Formula; Space group; System; Method; Remark; Result
H-transfer step from adsorbed CHCHCHCHCHO to the Ru(0001) surface, CHCHCHCHCHO* → CHCHCCHCHO* + H*; -; -; optB88-vdW//rev-vdW-DF2; the same calculation in rev-vdW-DF2 missed its lab check; activation barrier relative to the adsorbed reactant 0.38 eV
compacted amorphous SiO2; -; one NH3 molecule, TS geometry at one supercell's bottleneck, ringed by 11 Si and 11 O atoms and centred 2.13 Å from the nearest atom of the empty host, with a closest H–O contact of 1.93 Å; r2SCAN+rVV10; "the glass is a bond-switching model; a lower path may be missing"; "net Bader charge on the molecule 0.03 e; longest molecular bond length 1.017 Å; maximum atomic displacement of the glass 0.63 Å; glass strain energy 0.63 eV"
monoclinic InGaZnO4 (IGZO); P2/m; vacancy–tungsten defect pair (VGa–WIn), Ga and Zn ordered in rows, charge +2, spin 1, on the In site with 6 O at a mean 2.19 Å, about C1 symmetry, nucleus: Ga with 5 O at 1.86 to 2.17 Å, 4.01 Å from the atom with the most spin; PBEsol on HSE06 geometries; -; "nuclear quadrupole coupling constant (NQCC) of gallium-69 -11.6 MHz; spin density integrated over the atom's Voronoi cell -0.007 electrons"
elementary step CH2C(O)O* + O* → CHC(O)O* + OH* on Ir(111); -; -; rev-vdW-DF2; this method missed its lab check; barrier height from the separately adsorbed reactants 1.53 eV
slab model of the monoclinic HfO2 (110) surface (P21/c, free-standing, 8 cation layers); -; after adsorption of 1 HF per 38 Å² on each of the two surfaces; r2SCAN+rVV10; not checked against measurements; "mean F–cation distance for F atoms bonded to 1 cation at the surface 1.93 Å; ⟨q_Bader⟩ for surface F coordinated by 1 cation -0.72 e; avg. bond length of surface O (CN = 3) 2.09 Å; Bader partial charge averaged over surface oxygen atoms bridging 3 cations -1.29 e; average M–OH bond length for surface OH coordinated to 2 cations 2.15 Å; mean Bader charge of surface μ_2-OH -0.68 e"
beta-silicon nitride; -; oxygen–aluminum defect pair (O(i)–Al(Si)), charge 0, spin 1/2, about C1 symmetry, nucleus: Si with 4 N at 1.71 to 1.81 Å, 2.67 Å from the atom with the most spin; PBEsol on HSE06 geometries; the isotropic part lacks core polarization; "isotropic ²⁹Si hyperfine parameter A_iso -25.5 MHz; axial component b of the ²⁹Si hyperfine tensor (A∥ = a + 2b) -2.58 MHz"
Si(100)-(2×1), with one Cl on each dimer atom; -; "etch step Cl2(g) → Cl (held as an anion, near the surface but with no covalent bond to it) + Cl (on the site's own Si and its neighbour Si), with the surface's Si-Si (the named bond) parted (the first reaction of Cl2 near the Si-Si dimer bond of (*Ge)2(*SiCl)SiCl; Ge in place of two of the site's Si neighbours), 1.18 nm² cell"; r2SCAN+rVV10; "this method missed its lab check on barriers; another bond may react more easily"; "reaction barrier with respect to the adsorbed reactant 0.63 eV; E_TS relative to the separated reactants 0.46 eV; E_b,rev 0.69 eV; highest overall barrier between any state and a later state on the energy profile 0.63 eV"
the reaction MoO2Br2* → MoO2Br* + Br* on Mo(110) precovered with 3.6 C2H5 per nm²; -; 1.12 nm² cell; harmonic transition-state theory on optB88-vdW//rev-vdW-DF2; "the same calculation in rev-vdW-DF2 missed its lab check on clean surfaces' barriers; the barrier may be too high, as the path starts above the reactants' lowest state; the saddle has no imaginary mode on a rigid slab; the layer rearranges into a higher form than its reference, and a lower one may exist; may be too fast, as any rise to the separated fragments isn't counted"; log10 of the reactive sticking coefficient at 300 °C, neglecting site blocking by the layer 0.0
non-crystalline In-Zn oxide of metal composition In:Zn = 1:1; -; "Zn atom (bonded to 5 O; 3.87 Å from the defect) at an O vacancy (charge 0; the missing O was bonded to 1 In and 3 Zn; nearest metals In at 1.7 Å, Zn at 1.7 Å, Zn at 1.7 Å, Zn at 2.6 Å and Zn at 3.3 Å)"; LAK on r2SCAN geometries; "such values missed their lab check; a learned potential made the glass"; QCC C_Q for Zn-67 -17.5 MHz
RhSi; Pnma; free-standing 0.75 nm diameter [010] nanowire, 10 atoms per repeat, as Rh5Si5, 300 K, current along the wire, by projection on atomic spheres; DFT-r2SCAN; "magnetic here, unlike the bulk, perhaps spuriously; functionals differ widely on its moments; its moments gain little, and may vanish with more k-points"; proportion of the total ballistic conductance G_bal on atoms with reduced coordination 85.0 %
wurtzite AlN co-doped with B (12.5% of cation sites) and Gd (12.5% of cation sites); -; fully relaxed Al36B6Gd6N48 supercell, one special quasi-random structure; DFT (LDA); the same calculation in r2SCAN+rVV10 missed its lab check; "high-frequency relative permittivity ε_∞ perpendicular to c 5.22; ε_∞,∥ 5.31"
gas-phase dissociative ionization e⁻ + TiH(NHMe)3 → TiH(NHMe)2⁺ + NHMe + 2 e⁻; -; -; r2SCAN-D4//ωB97X-D3(BJ); not checked against measurements; E_th (thermochemical, 0 K) 9.92 eV
reaction Ni(iPr-dad)* → Ni(CH3CH(CH2)NCHCHNCH(CH3)CH3)* + H* on Ni-terminated δ-Ni2Si(100) (axes b < a < c); -; iPr-dad: 1,4-diisopropyl-1,4-diazabutadiene; optB88-vdW//rev-vdW-DF2; this method puts whole depositions too far uphill; energy of reaction with all species adsorbed separately 0.79 eV
alpha-germanium; -; copper on a lattice site (CuGe), N_defect = 1e20 cm^-3, charge state -3, free-carrier scattering omitted; HSE06 (partly with r2SCAN force constants) + T-matrix and Boltzmann transport; "the same calculation in r2SCAN missed its lab check on dopants that give free carriers; from a small supercell, whose images affect the defect strongly"; "average phonon-defect scattering rate at 0.5 THz due to the mass difference only 0.00016 ns⁻¹; average phonon-defect scattering rate at 1 THz due to the mass difference only 0.0029 ns⁻¹; average phonon-defect scattering rate at 1.5 THz due to the mass difference only 0.019 ns⁻¹; average phonon-defect scattering rate at 2 THz due to the mass difference only 0.15 ns⁻¹; average phonon-defect scattering rate at 3 THz due to the mass difference only 0.60 ns⁻¹; average phonon-defect scattering rate at 4 THz due to the mass difference only 0.39 ns⁻¹"